Simulation summary

| formula | space group | case | theory | remark | result |
|---|---|---|---|---|---|
| Bi_2 supported on CH3-passivated Si(111), every top-layer Si atom capped by a single CH3 | - | most stable horizontal arrangement | r2SCAN+rVV10 | - | minimum Bi–Bi distance within the cluster 2.66 angstrom; nearest-neighbour distance to surface H 3.36 angstrom; Σq_Bader over the cluster atoms 0.04 e; net spin magnetization of the cluster by Hirshfeld partitioning 0.0 Bohr magnetons; energy to detach the cluster from the support with its shape held frozen (positive if bound) 0.27 eV |
| amorphous oxide of In and Ga in the atomic ratio 2:1 | - | O atom (bonded to 2 In and 1 Ga; to 3 In and 1 Ga without the defect; 3.54 Å from the defect) at an O vacancy holding two H (charge 0; as two H on metals; the missing O was bonded to 2 In and 1 Ga; nearest metals Ga at 1.9 Å, In at 2.0 Å, In at 2.1 Å, In at 3.4 Å and In at 3.8 Å) | LAK on r2SCAN geometries | such values missed their lab check; a learned potential made the glass; the structure isn't a minimum in HSE06; includes a lasting rearrangement of the glass | oxygen-17 quadrupolar coupling C_Q 1.59 MHz |
| adsorbed cyclo-C(CO)CHCHCHCH on the (111) surface of platinum | - | - | RPBE//rev-vdW-DF2 | the same calculation in rev-vdW-DF2 missed its lab check | adsorption energy E_ads (negative = bound) -1.40 eV; ΔE_f (vs. H2O(g), CH4(g), H2(g)) 8.37 eV |
| bare Ag(111) | - | N atom (in H3N2; bonded to H and N, and to 2 Ag of the surface) of the adsorbed product of the step N2H4 → NHNH2* + H* (N2H4 dissociates at a bond to H), coverage 0.87 per nm² | PBEsol ΔSCF on r2SCAN+rVV10 geometries | not checked against measurements; the product may have lower forms | E_B(N 1s) + Φ(adsorbate-free surface) − E_B(N 1s, N bonded to 2 H and N in N2H4 gas) -3.31 eV |
| the gas-phase protolysis TiI4 + HBr → TiBrI3 + HI | - | - | ωB97X-D3(BJ) | - | length of the newly formed Ti–Br bond in the first product 2.30 angstrom; Ti–Br Mayer bond order in the first product (new bond) 1.24; q_Hirshfeld(Ti) in product 1 0.20 e; r(H–I) for the bond formed in the second product 1.61 angstrom; Mayer bond order (MBO) of the newly formed H–I bond in the second product 0.99 |
| ZrO2(001) (monoclinic, clean surface) | - | ordered monolayer of the phosphonic acid C8H19O3P (R-PO(OH)2 → RPO3H* + H*, R = octyl, H* on a surface anion) | rev-vdW-DF2 | not checked against measurements; the surface may rebuild to a lower form; a small difference, which magnifies errors; at one density or more, protons moved, so the layer isn't quite the equation's product; at one density or more, includes a rearrangement of the surface | grafting energy per additional molecule between grafting densities of 2.48 and 3.73 nm⁻² (negative = favourable) -3.3 eV |
| hydroxylated α-Al2O3(0001), with 15.3 bridging OH per nm² | - | band of the Ru-C stretch of CH bonded to two C and Ru (mixed with the skeletal bend at CH bonded to two C and Ru; the higher in wavenumber of 2 such; one mode per cell) at the reacting site after the step Ru(chd)(CO)3 → Ru(chd)(CO)2* + CO (chd = 1,3-cyclohexadiene), 1.4 nm² cell | rev-vdW-DF2 | the product may have lower forms | mean bond length ⟨r⟩ of the stretching bonds 2.142 angstrom |
| Ir(hfac)(CO)2 adsorbed on Ir(111) precovered with 15.5 Zn per nm² | - | 1.61 nm² cell, hfac: hexafluoroacetylacetonate | rev-vdW-DF2 | - | net QTAIM charge on the adsorbate -1.47 e; Δφ on adsorption 0.56 eV; highest adsorbate normal-mode frequency (harmonic approximation) 3099 cm-1 |
| polar o-ZrO2 with 6.25% of the cations replaced by Sn | - | (001) layer under equibiaxial strain of -2%, one Zr30Sn2O64 special quasi-random cell, domain-wall-free switching with interchange of spacer and polar sublayers | DFT-LDA | not checked against measurements | ferroelectric switching energy barrier 38.1 meV per formula unit; energy difference between the reversed and initial states at fixed dopant positions 0.0 meV per formula unit; ½ΔP on switching, c-axis component 60.9 μC/cm2 |
| the aqueous cleavage of the Ge-O bond of Ge(OH)3-OGe(OH)3 (a cluster model of GeO2) by HF | - | 6 further explicit waters, etchant at 1 mol/L, associative path | LC-ωPBE-D3(BJ)/SMD//B3LYP-D4 | this method missed its lab check; the change with temperature is unreliable | log10 of the reaction rate per bond in 1/s from the Eyring equation at 80 °C with 1 M etchant 7.3 |
| Ru(0001) (clean) | - | band of the bend of CH bonded to two C and Ru (mixed with the bend of NH bonded to C and Ru; the 3rd highest in wavenumber of 7 such; one mode per cell) at the reacting site after the step aniline → NHPh* + H* (aniline dissociates at a bond to H), A_cell = 1.0 nm² | DFT (PBEsol) | not checked against measurements; the product may have lower forms | IR intensity per cell from the dynamic dipole normal to the surface 0.5 km/mol |
| hexagonal titanium carbosilicide (Ti3SiC2) | P63/mmc | Mn diffusion by exchange with a vacancy, replacing silicon, with a silicon-site vacancy as its partner | r2SCAN meta-GGA | this method missed its lab check | activation energy of diffusion at a fixed vacancy concentration 0.79 eV |
| amorphous In2O3 | - | In atom (neighbours O at 2.08, 2.11, 2.14 and 2.33 Å; H at 1.81 Å; nearest metal In at 3.28 Å; 1.81 Å from the defect) at an O vacancy holding two H (charge 0; as two H on metals; the missing O was bonded to 4 In; nearest metals In at 2.0 Å, In at 2.2 Å, In at 2.3 Å, In at 2.4 Å and In at 3.3 Å) | r2SCAN ΔSCF | not checked against measurements; a learned potential made the glass | In 3d core-level shift (CLS) from the mean In binding energy in the pristine film -0.15 eV |
| amorphous In-Ga oxide (In:Ga = 1:5) | - | O atom (bonded to 2 In and 2 Ga at 1.91 to 2.33 Å), defect-free, quenched sample 5 | LAK on r2SCAN geometries | such values missed their lab check; a learned potential made the glass | oxygen-17 quadrupolar coupling C_Q 2.62 MHz |
| gas-phase dissociation AlMe2(CH2Ph) → AlMe2 + CH2Ph | - | - | CCSD(T)//ωB97X-D3(BJ) | not checked against measurements | bond dissociation energy at 0 K 3.10 eV |
| amorphous phase of SnO2 | - | one triplet O2 molecule, at one cell's bottleneck, in a ring of 5 Sn and 5 O atoms, centred 1.43 Å from the nearest atom of the undisturbed glass, closest contact O to O 2.15 Å | r2SCAN on r2SCAN+rVV10 geometries | not checked against measurements; a learned potential made the glass; the search can miss sites where the gas takes an electron or reacts | gas permeation barrier, taken as the maximum insertion energy along the easiest path through the glass with respect to the free gas 3.19 eV; E_a for diffusion (highest transition state on the easiest route through the glass vs. the most stable site) 2.20 eV |
| Mo monomer on Al(111) with a quarter of the first-layer atoms replaced by Ga | - | - | r2SCAN+rVV10 | functionals disagree on its spin; the added element's arrangement is assumed | shortest distance to an Al atom at the transition state of the lowest-barrier hop 2.58 angstrom; elevation above the unadsorbed surface's outermost atom at the activated state of the easiest hop 1.92 angstrom; magnitude of the Hirshfeld atomic spin population N↑ − N↓ of the adatom at the easiest hop's saddle point 3.42 Bohr magnetons |
| one Se atom on free-standing graphene with a divacancy rebuilt as three pentagons and three heptagons | - | saddle-point configuration for penetration | r2SCAN+rVV10 | bonds of the sheet break open | out-of-plane distance from the sheet's midplane 0.03 angstrom; partial charge on Se (Bader) 0.94 e; on-site magnetic moment of Se within the PAW radius 0.00 Bohr magnetons; minimum guest-to-sheet selenium–carbon distance r_min 1.87 angstrom; maximum displacement magnitude u_max among sheet atoms 1.06 angstrom; total spin magnetic moment 0.00 Bohr magnetons |
| H3PO4-promoted aqueous-phase hydrolysis of the Si-Ge linkage in the SiH3-GeH3 cluster representing SiGe | - | with 3 extra water molecules treated explicitly, 1 mol L⁻¹ etchant, direct pathway involving no adduct | ωB97M-V/SMD//B3LYP-D4 | this method missed its lab check | G(reactant complex) − G(separated reactants) at 25 °C 28.8 kJ mol⁻¹; ΔG(separated reactants → TS1) at 25 °C for Si–Ge cleavage with Si–O formation and H transfer 120.1 kJ mol⁻¹; relative Gibbs energy ΔG of the intermediate (bond cleaved, incoming group bound to the central atom, 25 °C, separated reactants as zero) 108.1 kJ mol⁻¹; G_rel of the product complex (25 °C, reference: infinitely separated reactants) -32.8 kJ mol⁻¹ |
| bare WO3(001) slab of the monoclinic polymorph | - | reaction H2O → OH* + H* (dissociative adsorption), lateral cell area of 1.08 nm² | ωB97M-V//r2SCAN+rVV10 | r2SCAN+rVV10 missed its lab check on barriers | E_a from the adsorbed state 1.18 eV; TS energy vs. separated reactants 0.01 eV; reverse reaction barrier 0.14 eV; energetic span of the reaction path (largest rise from any state to a later one) 1.18 eV |
| monoclinic HfO2 | P21/c | Ti on Hf's site next to interstitial Li, charge -1, spin 1, about C1 symmetry, nucleus: Hf with 7 O at 2.06 to 2.25 Å, 3.53 Å from the atom with the most spin | PBEsol on HSE06 geometries | hardly checked against measurements for such a metal; the isotropic part lacks core polarization | isotropic hyperfine coupling constant of ¹⁷⁷Hf 5.02 MHz; ¹⁷⁷Hf anisotropic hyperfine parameter b (A∥ = a + 2b) -0.12 MHz |
| amorphous phase of GeS2 | - | reaction S-S + H2O → S-OH + H-S of one molecule with one S-S bond, scissile homonuclear S–S bond of 2.06 Å, picked for low TS energy, attacked S bound to 1 S and 1 Ge, leaving S bound to 1 S and 1 Ge at an angle of 106° to the bond | r2SCAN on r2SCAN+rVV10 geometries | not checked against measurements; a learned potential made the glass | energy of the pre-reaction complex relative to the gas-phase molecule and the bare glass -0.12 eV |
| amorphous oxide of In and Ga in the atomic ratio 1:2 | - | O atom (neighbours Ga at 1.81 Å (which has 4 O), Ga at 1.89 Å (6 O), In at 2.03 Å (5 O); 2.52 Å from the defect) at an O vacancy (charge 0; the missing O was bonded to 2 In and 2 Ga; nearest metals Ga at 1.8 Å, In at 1.8 Å, Ga at 2.2 Å, In at 2.8 Å and Ga at 3.5 Å) | r2SCAN with half a core hole | such values missed their lab check; a learned potential made the glass; includes a lasting rearrangement of the glass | change in oxygen K-edge X-ray absorption onset energy from that of the same atom without the defect 0.03 eV; defect-induced shift of the same atom's O K-edge absorption centroid -0.13 eV |
| gaseous Ru(C2H4)(CO)3 | - | name: tricarbonyl(ethylene)ruthenium | binary-encounter-Bethe (BEB) theory on G0W0 levels//ωB97X-D3(BJ) | not checked against measurements | 8 eV total electron ionisation (EI) cross-section 0.00465 Å²; 10 eV total electron ionisation (EI) cross-section 0.616 Å²; 12 eV total electron ionisation (EI) cross-section 1.63 Å²; 15 eV total electron ionisation (EI) cross-section 3.29 Å²; 20 eV total electron ionisation (EI) cross-section 7.34 Å²; 30 eV total electron ionisation (EI) cross-section 13.7 Å² |